At the PET-OMAD-S (machine-learned potential) level, BaNiS3 (P63/mmc) shows a lowest optical phonon at the zone centre (negative if imaginary) of 37.73 cm⁻¹.
According to PET-OMAD-S (machine-learned potential), trigonal Sb₃Al₅N₇P (P3m1) has a lowest optical phonon at the zone centre (negative if imaginary) of -45.40 cm⁻¹.
At the SG4 level, B4NP2As (P3m1) shows a lowest optical phonon at the zone centre (negative if imaginary) of 93.74 cm⁻¹.
According to GGA-PBEsol, trigonal Sn₄Cu (P3₁21) has a lowest optical phonon at the zone centre (negative if imaginary) of 34.48 cm⁻¹.
According to GGA-PBEsol, tetragonal ScLaO (P4/nmm) has a lowest optical phonon at the zone centre (negative if imaginary) of 48.38 cm⁻¹.
At the PET-OMat-S (machine-learned potential) level, Rb2HfCl4Br2 (C2/m) shows a lowest optical phonon at the zone centre (negative if imaginary) of 18.17 cm⁻¹.
At the GGA-PBEsol level, cubic Ni₃CrS₄ (P-43m) shows a lowest optical phonon at the zone centre (negative if imaginary) of 101.7 cm⁻¹.
According to PET-OMAD-S (machine-learned potential), monoclinic Pb₂SiGe₂ (Cm) has a lowest optical phonon at the zone centre (negative if imaginary) of 17.37 cm⁻¹.
At the PET-OMat-S (machine-learned potential) level, tetragonal Ni₂Cu₂Co (I4mm) shows a lowest optical phonon at the zone centre (negative if imaginary) of 112.5 cm⁻¹.
At the MACE-MPA-0+D3(BJ) (machine-learned potential) level, tetragonal AuH₄WNTe₄ (I-4) shows a lowest optical phonon at the zone centre (negative if imaginary) of -169.4 cm⁻¹.
According to r²SCAN, LaMnTiGe2 (I-4m2) (remark: doubtful) has a lowest optical phonon at the zone centre (negative if imaginary) of 112.0 cm⁻¹.
At the GGA-PBEsol level, tetragonal Cr₅Ta₄Ti (P4/mmm) shows a lowest optical phonon at the zone centre (negative if imaginary) of 37.73 cm⁻¹.
At the MACE-MPA-0 (machine-learned potential) level, Co8InGeAl6 (Fmmm) shows a lowest optical phonon at the zone centre (negative if imaginary) of 99.44 cm⁻¹.
According to BEEF-vdW, cubic IrUSb (F-43m) has a lowest optical phonon at the zone centre (negative if imaginary) of 90.34 cm⁻¹.
At the MACE-MPA-0 (machine-learned potential) level, rhombohedral Al₃Rh₄Sc (R-3m) shows a lowest optical phonon at the zone centre (negative if imaginary) of 123.5 cm⁻¹.
According to DFT-LDA, tetragonal CHN (I4mm) (pressurized to 0.5 GPa) has a lowest optical phonon at the zone centre (negative if imaginary) of 281.9 cm⁻¹.
At the MACE-MPA-0 (machine-learned potential) level, monoclinic SnGe₂Si₃N₈ (Pm) shows a lowest optical phonon at the zone centre (negative if imaginary) of 92.92 cm⁻¹.
At the WC level, cubic InCd₃ (Pm-3m) ((001) biaxial strain, ε = +1.6%) shows a lowest optical phonon at the zone centre (negative if imaginary) of 57.88 cm⁻¹.
According to GGA-PBEsol, tetragonal Pd₄LaCa₃ (P4/mmm) has a lowest optical phonon at the zone centre (negative if imaginary) of 44.02 cm⁻¹.
At the SevenNet-0+D3(BJ) (machine-learned potential) level, Ag2POF5 (Imm2) shows a lowest optical phonon at the zone centre (negative if imaginary) of -48.79 cm⁻¹.
At the PET-OMat-S (machine-learned potential) level, orthorhombic Co₃V₂ (Cmcm) shows a lowest optical phonon at the zone centre (negative if imaginary) of 95.42 cm⁻¹.
At the PET-OMat-S (machine-learned potential) level, tetragonal Ni₅Pt₂Co (I4/mmm) shows a lowest optical phonon at the zone centre (negative if imaginary) of 98.00 cm⁻¹.
According to PET-OMat-S (machine-learned potential), tetragonal In₄CuPd₅ (P4/mmm) has a lowest optical phonon at the zone centre (negative if imaginary) of 42.60 cm⁻¹.
At the HSE level, orthorhombic ZrCdCu₂Te₄ (Aem2) shows a lowest optical phonon at the zone centre (negative if imaginary) of 26.38 cm⁻¹.